Calculated properties

Task: estimate the rev-vdW-DF2//r2SCAN+rVV10 result for the reaction [C6H6N]* + Ru(tmm)(CO)3 → [C6H6N]Ru(tmm)(CO)2* + CO (Ru(tmm)(CO)3 = tricarbonyl(trimethylenemethane)ruthenium) at a full inhibitor layer of aniline (bound by aniline → C6H6N* + H*; 2.7 per nm²) on Al2O3 (amorphous, bare surface) (1.11 nm² supercell) (remark: not checked against measurements; an unconfirmed saddle; one patch of a glass that a learned potential made).
Answer: transition-state level, with the zero of energy at the separated reactants 1.33 eV and transition-state energy relative to the adsorbed state 2.20 eV

Task: estimate the rev-vdW-DF2//r2SCAN+rVV10 result for dichlorodimethylsilane adsorbed on a-HfO2 with a surface OH coverage of 6.7 per nm² (1.19 nm² supercell) (remark: not checked against measurements; includes a rearrangement of the surface; one patch of a glass that a learned potential made; the adsorbed molecule has a nearly broken bond).
Answer: adsorption energy for molecular (undissociated) adsorption, negative if favourable -0.64 eV

Task: estimate the transition-state theory on optB88-vdW//r2SCAN+rVV10 result for the reaction CoCp2 → C10H9Co* + H* (by C-H scission; CoCp2 = bis(cyclopentadienyl)cobalt) on clean W(110) (10 Pa gas pressure, 1.13 nm² cell) (remark: r2SCAN+rVV10 missed its lab check on sticking probabilities; the adsorbed molecule has a nearly broken bond).
Answer: lg(r_net / s⁻¹) per site, competing pathways excluded, T = 150 °C 4.3, lg(r_net / s⁻¹) per site, competing pathways excluded, T = 250 °C 4.2, lg(r_net / s⁻¹) per site, competing pathways excluded, T = 350 °C 4.2 and lg(r_net / s⁻¹) per site, competing pathways excluded, T = 450 °C 4.2

Q: What does transition-state theory on r2SCAN+rVV10 give for the reaction O-H* + Ru(PhEt)(Et-chd) → O-Ru(PhEt)(Et-chd·H)* (Ru(PhEt)(Et-chd) = (1-ethyl-1,4-cyclohexadiene)(ethylbenzene)ruthenium) on amorphous InGaZnO4 with 6.9 OH per nm² (1.16 nm² cell, gas at 10 Pa) (remark: this method missed its lab check on sticking probabilities; a lower path may exist; crowded by its periodic images; one patch of a glass that a learned potential made; the slab has a lower form)?
A: The E_a(from adsorbed state, 250 °C) in the Arrhenius rate law is 1.11 eV, the log10 of the forward prefactor in s⁻¹ at 250 °C, with the adsorbed state as the initial state is 11.9, the common logarithm of the forward reaction rate coefficient (per second, from the adsorbed state) at 250 °C is 1.3, the log10(k_rev/s⁻¹) at 250 °C is 4.9 and the log10 of the forward rate per site in s⁻¹ at 250 °C, ignoring the reverse reaction is -2.1.

Task: estimate the r2SCAN+rVV10 result for the reaction GeCl4 → GeCl3* + Cl* (opening one of the surface's Si-Ge bonds) on Cl/Si0.5Ge0.5(100)-(2×1) (two Cl per dimer, one on each atom) (1.22 nm² supercell) (remark: one random arrangement of the alloy).
Answer: product-state Ge-Ge bond length (new bond) 2.52 Å and length of the new Cl-Si bond in the product 2.07 Å

Task: estimate the RPBE//r2SCAN+rVV10 result for the reaction C8H18O3P* + H2 → OctPO3H2 + H* at a full inhibitor layer of octylphosphonic acid (bound by OctPO3H2 → PC8H18O3* + ½ H2; 5.9 per nm²) on clean Mo(110) (1.54 nm² supercell) (remark: r2SCAN+rVV10 missed its lab check on layers' densities and losses).
Answer: transition-state level, with the zero of energy at the separated reactants 1.44 eV, energy of the adsorbed products relative to the separated reactants 1.42 eV and reaction energy from the separated reactants to the separated products, with the surface annealed -4.42 eV

Task: estimate the transition-state theory on r2SCAN+rVV10 result for H2 adsorbed on amorphous MoO3 with 4.1 OH per nm² (a model of molybdenum's native oxide), carrying the product of O-H* + Ru(EtCp)2 → O-Ru(EtCp)* + EtCpH (10 Pa gas pressure, 1.46 nm² cell) (remark: not checked against measurements; one patch of a glass that a learned potential made; the reference surface relaxed to a lower form).
Answer: log10 of the equilibrium fractional coverage of the molecular (non-dissociated) precursor state at 250 °C, ignoring its reactions -7.4

Task: estimate the r2SCAN+rVV10 result for the reaction HfCl4 → HfCl3* + Cl* at a full inhibitor layer of butylsilane (bound by SiH3(nBu) → SiC4H10* + H2; 6.3 per nm²), less one molecule per cell, on clean Ru(0001) (1.57 nm² supercell) (remark: not checked against measurements; the inhibitors move aside, over an unknown barrier; the reference layer relaxed to a lower form; the top may be a constrained point on the way into the layer).
Answer: transition-state level, with the zero of energy at the separated reactants 1.89 eV and transition-state energy difference between the inhibited and uninhibited surfaces (inhibited − uninhibited, each at its best site) 4.71 eV

Task: estimate the r2SCAN+rVV10 result for tris(methylcyclopentadienyl)yttrium adsorbed on bare TiN(100) (1.16 nm² cell).
Answer: shortest distance from the molecule's C to the surface's Ti 2.69 Å, Δd_max(Y–C)/d_0 upon adsorption 3 % and net charge of the adsorbed molecule by Bader charge analysis -0.08 e

Q: What does transition-state theory on rev-vdW-DF2//r2SCAN+rVV10 give for H2 adsorbed on amorphous TiO2 with 4.1 OH per nm², carrying the product of O-H* + Mo(MeCp)(CO)2(NO) → O-Mo(CO)2(NO)* + MeCpH (10 Pa gas pressure, 1.46 nm² cell) (remark: not checked against measurements; one patch of a glass that a learned potential made; with estimated vibrations)?
A: The log10 of the equilibrium fractional coverage of the molecular (non-dissociated) precursor state at 250 °C, ignoring its reactions is -9.8.

Task: estimate the transition-state theory on rev-vdW-DF2//r2SCAN+rVV10 result for the reaction O-H* + Ru(acac)3 → O-Ru(acac)2* + Hacac (Ru(acac)3 = tris(acetylacetonato)ruthenium) at a full inhibitor layer of (dimethylamino)trimethylsilane (bound by SiMe3(NMe2) + H* → SiC3H9* + C2H7N; 0.7 per nm²) on methylated amorphous SiO2 (a model of SiOCH), with 2.8 Si-CH3 and 1.4 OH per nm² (1.45 nm² cell, gas at 10 Pa) (remark: not checked against measurements; an unconfirmed saddle; one patch of a glass that a learned potential made; the slab may have a lower form; with estimated vibrations).
Answer: log10 of the reaction probability per surface collision at 250 °C -17.0

Q: What does rev-vdW-DF2//r2SCAN+rVV10 give for HfCl4 adsorbed on a full inhibitor layer of acetic acid (bound by AcOH → C2H3O2* + ½ H2; 5.2 per nm²) on clean c-TaN(100), distorted (1.54 nm² supercell) (remark: not checked against measurements; its electronic state is in doubt; the ideal slab's distortion is peculiar to this cell)?
A: The adsorption energy for molecular (undissociated) adsorption, negative if favourable is -0.30 eV.

Task: estimate the transition-state theory on ωB97M-V//r2SCAN+rVV10 result for H2 adsorbed on β-Si3N4(0001) with 6.0 OH and 6.0 NH per nm², carrying the product of Ru(chd)(CO)3 → Ru(chd)(CO)2* + CO (10 Pa gas pressure, 1.50 nm² cell) (remark: not checked against measurements; the reference surface relaxed to a lower form; the slab has a lower form).
Answer: log10 of the equilibrium fractional coverage of the molecular (non-dissociated) precursor state at 250 °C, ignoring its reactions -7.7

Task: estimate the optB88-vdW//r2SCAN+rVV10 result for the reaction O-H* + CoCp2 → O-Co(C5H5)* + CpH (CoCp2 = bis(cyclopentadienyl)cobalt) on amorphous-like RuO2 layer on Ru(0001) with 3.8 surface OH per nm² (modelling Ru's native oxide) (1.57 nm² supercell) (remark: not checked against measurements; its electronic state is in doubt; one patch of a glass that a learned potential made).
Answer: energy of the adsorbed products relative to the separated reactants -0.70 eV, overall energy change of reaction from isolated reactants to isolated products 0.75 eV, reaction energy from the separated reactants to the separated products, with the surface annealed -0.22 eV and energy cost of desorbing the volatile by-product 1.45 eV

Task: estimate the rev-vdW-DF2//r2SCAN+rVV10 result for the reaction Ru(Et-chd)* + H2 → RuH(Et-chd·H)* on amorphous Ta2O5 with 4.7 OH per nm², carrying the product of Ru(PhEt)(Et-chd) → RuC8H12* + C8H10* (and then C8H10 leaves to the gas) (1.27 nm² supercell) (remark: not checked against measurements; one patch of a glass that a learned potential made; the path runs on past a lower product; the precursor's own reaction is doubtful; the slab has a lower form).
Answer: energy of the adsorbed products relative to the separated reactants 0.56 eV

Q: What does transition-state theory on rev-vdW-DF2//r2SCAN+rVV10 give for bis(ethylcyclopentadienyl)ruthenium adsorbed on a full inhibitor layer of 1-hexene (bound by BuCHCH2 → C6H11* + ½ H2; 2.7 per nm²), less one molecule per cell, on bare Cu(111) (1.48 nm² cell, gas at 10 Pa) (remark: not checked against measurements; the inhibitors move aside, over an unknown barrier; with estimated vibrations)?
A: The log10 of the equilibrium fractional coverage of the molecular (non-dissociated) precursor state at 250 °C, ignoring its reactions is -5.2.

Task: estimate the transition-state theory on ωB97M-V//r2SCAN+rVV10 result for the reaction Mo(MeCp)(CO)(NO)* + H2 → Mo(MeCp)(CO)(NO)(H2) (which leaves the surface) on AlN(0001), with NH2 on three in four of the top Al atoms and NH3 on the rest, carrying the product of Mo(MeCp)(CO)2(NO) → Mo(MeCp)(CO)(NO)* + CO (10 Pa gas pressure, 1.00 nm² cell) (remark: not checked against measurements; the polar slab has an unscreened field).
Answer: lg(r_net / s⁻¹) per site, competing pathways excluded, T = 150 °C -6.2, lg(r_net / s⁻¹) per site, competing pathways excluded, T = 250 °C -4.3, lg(r_net / s⁻¹) per site, competing pathways excluded, T = 350 °C -3.0 and lg(r_net / s⁻¹) per site, competing pathways excluded, T = 450 °C -2.1

Task: estimate the transition-state theory on HSE06-D3(BJ)//r2SCAN+rVV10 result for the reaction Ru(dmbd)(CO)2* + H2 → Ru(dmbd)(CO)2(H2) (which leaves the surface) on wurtzite CoO(0001) with 5.7 bridging OH per nm² (a model of cobalt's native oxide), carrying the product of Ru(dmbd)(CO)3 → Ru(dmbd)(CO)2* + CO (10 Pa gas pressure, 1.40 nm² cell) (remark: not checked against measurements; other bonds change too).
Answer: log10(k_rev/s⁻¹) at 250 °C 2.1, −k_B d ln k_des/d(1/T) of the gaseous product at 250 °C 1.20 eV and log10 k_des (k_des in s⁻¹) for the gaseous product at 250 °C 6.6